DFT results

WSTe (Pmma)
functional: HSE06+D3
V/N: 21.5 Å³/atom

Pt4Cu3AgBi8 (P-3m1)
functional: r2SCAN
V/N: 22.9 Å³/atom

TlCdCsCl6 (#149)
functional: r2SCAN+D3(BJ)-ATM
V/N: 34.3 Å³/atom

InCoIrSc (#216)
functional: PET-OMat-S (machine-learned potential)
V/N: 16.1 Å³/atom